{"formula": "H at a three-coordinated site next to Sn in the polar phase of HfO2 (Δμ(O) = −2 eV)", "xc": "VASP (PBEsol, Makov-Payne)", "thermal trap depth of the first electron [eV]": 1.41, "first-electron relaxation energy [eV]": 1.04, "first-electron optical trap depth [eV]": 2.45, "E_B [eV]": 0.325}